Computed values

Cu2 Ga1 In1 Se4 (space group No. 82), Ge_Ga, substituted fraction x = 1/4 | DFT-PBE | lattice constant a 5.794 Å | lattice constant c 11.60 Å | mean distance from the doped site to its 4 nearest neighbours 2.588 Å | change in volume per atom 0.880 %
PdNiGeSi (space group Pmm2), (110) surface, 9.3 Å film | DFT-PBE (remark: doubtful: it includes the strain energy of another functional's geometry) | surface energy 0.63 J/m²
Sb4 Se1 Te5 (space group No. 12), Pb_Sb (next to 3 Se and 3 Te), substituted fraction x = 1/12 | PBE+D3(BJ) | lattice constant a 7.263 Å | lattice constant b 4.250 Å | lattice constant c 19.98 Å | mean distance from the doped site to its 6 nearest neighbours 3.103 Å | change in volume per atom 0.236 %
CuGaW2O8 (space group P2), F substituting for O (site 4 of 4), 1 in 16 | DFT-r2SCAN | net spin moment of the cell 1 μB | largest spin moment on one atom 0.346 μB